compound & symmetry & system & method & result \\
\hline
(0001) Nb2PSe2 surface & #166 & - & DFT (r2SCAN) & work function φ 5.55 eV \\
PdV2O6 & P-1 & (010) surface & r2SCAN+U+rVV10 & IP 7.42 eV \\
NdSm2Ta3O12 & #15 & - & DFT (r2SCAN) & static dielectric constant 19.4 \\
La2CdNiO6 & #14 & - & DFT (r2SCAN) & density 7.12 g/cc; energy relative to competing phases 15 meV atom⁻¹; cohesive energy (E_coh) 5.47 eV per atom \\
1T-ZrTe2 & - & - & r2SCAN+D4 & modulus of rigidity 18 GPa; Young's modulus E 44 GPa \\
Tl3Hf2Zr4N4 & P-6m2 & - & DFT (r2SCAN) & net spin moment 0.00 μB per atom \\
(112) TaOsB surface & #62 & - & DFT (r2SCAN) & γ_surf 2.56 J m-2 \\
Ca9ReO9 & P4/nmm & - & DFT (r2SCAN) & surface energy of the most stable facet and termination 0.77 J m-2; work function of the most stable termination of the lowest-energy surface 1.15 eV \\